Calculated properties

Crystal & Space group & System & Method & Remark & Result \\
\hline
alpha-aluminum oxide & - & Ga–O complex (Ga$_{Al}$–O$_{i}$) & HSE & - & binding energy E$_b$ (Ga$_{Al}^{0}$ + O$_{i}^{1+}$ ⇌ (Ga$_{Al}$-O$_{i}$)$^{1+}$, positive if bound) 0.15 eV; binding energy E$_b$ (Ga$_{Al}^{0}$ + O$_{i}^{0}$ ⇌ (Ga$_{Al}$-O$_{i}$)$^{0}$, positive if bound) 0.03 eV; binding energy E$_b$ (Ga$_{Al}^{0}$ + O$_{i}^{2-}$ ⇌ (Ga$_{Al}$-O$_{i}$)$^{2-}$, positive if bound) 0.22 eV \\
monoclinic HfZrO$_4$ (HZO) & #7 & Ti–Y complex (TiHf–YZr), an ordered alloy & HSE & - & binding energy E$_b$ (Fermi level in the middle of the gap, positive if bound) 0.14 eV; binding energy E$_b$ (Fermi level at the conduction band minimum, positive if bound) -0.27 eV; binding energy E$_b$ (neutral pair from neutral constituents, positive if bound) 0.26 eV \\
monoclinic HfO2 & P21/c & In on Hf's site next to Si on Hf's site & PBE0 & the host may rearrange around In_Hf–Si_Hf(+1) & binding energy E$_b$ (In$_{Hf}^{0}$ + Si$_{Hf}^{1+}$ ⇌ (In$_{Hf}$-Si$_{Hf}$)$^{1+}$, positive if bound) 0.64 eV \\
alpha-quartz silicon dioxide & #154 & Ga–Mg complex (GaSi–MgSi) & PBE0 & the host may rearrange around Mg_Si(0) & binding energy E$_b$ (Ga$_{Si}^{0}$ + Mg$_{Si}^{0}$ ⇌ (Ga$_{Si}$-Mg$_{Si}$)$^{0}$, positive if bound) 2.38 eV; binding energy E$_b$ (Ga$_{Si}^{1-}$ + Mg$_{Si}^{0}$ ⇌ (Ga$_{Si}$-Mg$_{Si}$)$^{1-}$, positive if bound) 1.13 eV \\
baddeleyite (zirconium dioxide) & - & Al–Sr complex (AlZr–SrZr) & HSE & the host may rearrange around Al_Zr–Sr_Zr(0); the host may rearrange around Sr_Zr(0) & binding energy E$_b$ (neutral pair from neutral constituents, positive if bound) 1.35 eV \\
wurtzite GaN & P63mc & As on N's site next to Mn on Ga's site & r²SCAN & - & binding energy E$_b$ (As$_{N}^{0}$ + Mn$_{Ga}^{2+}$ ⇌ (As$_{N}$-Mn$_{Ga}$)$^{2+}$, positive if bound) 1.06 eV; binding energy E$_b$ (As$_{N}^{0}$ + Mn$_{Ga}^{1+}$ ⇌ (As$_{N}$-Mn$_{Ga}$)$^{1+}$, positive if bound) 1.06 eV; binding energy E$_b$ (As$_{N}^{0}$ + Mn$_{Ga}^{0}$ ⇌ (As$_{N}$-Mn$_{Ga}$)$^{0}$, positive if bound) 0.87 eV; binding energy E$_b$ (As$_{N}^{0}$ + Mn$_{Ga}^{1-}$ ⇌ (As$_{N}$-Mn$_{Ga}$)$^{1-}$, positive if bound) 0.07 eV \\
3C-SiC & F-43m & B on Si's site next to N on C's site & HSE & - & binding energy E$_b$ (Fermi level at the valence band maximum, positive if bound) 0.47 eV; binding energy E$_b$ (Fermi level in the middle of the gap, positive if bound) 0.87 eV; binding energy E$_b$ (Fermi level at the conduction band minimum, positive if bound) 0.87 eV; binding energy E$_b$ (neutral pair from neutral constituents, positive if bound) 2.70 eV \\